[DFT-PBEsol] monoclinic InGaO3 (C2/m): calculated energy band gap = 1.67 eV; vs expt.: band gap = 3.3 eV (β-Ga2O3 type, approximate)
[PET-MAD-S 1.6 (machine-learned potential)] NbMo2 (Fmmm): heat of formation = -0.04 eV/atom
[PBE+D3(BJ)] BiSb3Se2Te4 (Cm), two-dimensional crystal, N = 2 layers: ionization energy = 4.82 eV
[DFT (r2SCAN)] Ge2Sc2Te5 (P-3m1), neutral Te interstitial, 36-atom cell, from the pure elements (remark: doubtful: it includes the strain energy of another functional's geometry): formation energy E_f = 2.24 eV
[optB88-vdW] bcc Nb, (111) facet, d_slab = 6.6 Å: density of states N(E) averaged over approximately EF ± 0.2 eV = 1.001 states/eV per atom
[PBE+D3(BJ)] ordered Zr0.5Ti0.5Te2 (P2/m), Hf_{Ti}, substituted fraction x = 1/4: density of states N(E) averaged over approximately EF ± 0.4 eV = 0.411 states/eV per atom
[optB86b-vdW] VNiSi (F-43m), (110) facet, d_slab = 9.6 Å: calculated energy band gap = 0.00 eV
[rSCAN] ordered Zr0.5Ti0.5GeSi (C2), (100) facet, d_slab = 6.6 Å (remark: doubtful: it includes the strain energy of another functional's geometry): surface energy γ = 1.57 J/m²
[DFT (r2SCAN)] ordered Sc0.5Al0.5N (P4/mmm), (110) facet, d_slab = 6.5 Å: E_vac − E_CBM = 2.10 eV
[PBE+D3(BJ)] AlN (Fm-3m), (110) facet, d_slab = 5.7 Å: calculated energy band gap = 0.81 eV; vs expt.: bulk AlN (P63mc): band gap = 6.02 eV (298 K, direct)
[TPSS] Ge2Si3 (C2/m), (110) surface, 7.7 Å film, hydrogen-capped (remark: doubtful: it includes the strain energy of another functional's geometry): surface energy γ relative to the bulk crystal and gas-phase H2 = 0.200 J/m²
[DFT-PBE] α-CTa2, (11-20) facet, d_slab = 7.7 Å (remark: doubtful: it includes the strain energy of another functional's geometry): surface energy γ = 3.46 J/m²
[PET-OMat-S (machine-learned potential)] CsMoFeP2 (I-4m2): heat of formation = -0.40 eV/atom
[DFT (r2SCAN)] hcp Zr, (11-20) facet, d_slab = 11.1 Å: WF = 3.04 eV; vs expt.: Zr (P63/mmc): work function = 4.21 eV (polycrystal, thermionic)
[HSE06@PBE] orthorhombic tridymite (SiO2) (C2221), (110) facet, d_slab = 4.4 Å: ionization energy = 9.73 eV; vs expt.: SiO2 (amorphous): ionisation energy = 9.4 eV
[DFT (r2SCAN)] Co3Si (P63/mmc): density of states N(E) averaged over approximately EF ± 0.4 eV = 1.055 states/eV per atom
[DFT (r2SCAN)] B2 RuAl (Pm-3m): density of states N(E) averaged over approximately EF ± 0.2 eV = 0.769 states/eV per atom, ⟨vF⟩ = 5.732 10⁵ m/s
[DFT-PBEsol] BeFeNiSi, (110) slab, t ≈ 8 Å, outermost Be atoms replaced with Mg: average nearest-neighbour interatomic distance = 2.298 Å, thickness between the outermost atoms = 7.532 Å, distance from a substituted site to the nearest host atom in the film = 2.562 Å
[DFT-PBE] ordered In0.5Ga0.5N (C2/m): compression modulus = 177 GPa
[RPBE] SiC (Cm), (010) facet, d_slab = 4.3 Å: E_vac − E_CBM = 4.56 eV; vs expt.: SiC (4H, P63mc): electron affinity = 3.17 eV
[HSE06@PBE] 2H-SnS2 (P-3m1), sheet, 1 layer: E_vac − E_CBM = 4.94 eV; vs expt.: SnS2 (P-3m1): electron affinity = 4.16 eV (single crystal, 300 K, slight surface contamination, possible band bending, XPS and IPES)
[DFT (LDA)] CaBe2As2 (P-3m1), (11-20) facet, d_slab = 9.5 Å: surface energy γ = 0.88 J/m²
[DFT (r2SCAN)] cubic TiH2, (111) facet, d_slab = 7.7 Å (remark: doubtful: it includes the strain energy of another functional's geometry): surface energy γ = 1.36 J/m²
[DFT (r2SCAN)] Zr3SiO8 (Cmmm), neutral Zr vacancy (site 1 of 2), 24-atom cell: net spin magnetic moment per cell = 4.002 Bohr magnetons, max. atomic spin moment ms = 0.757 Bohr magnetons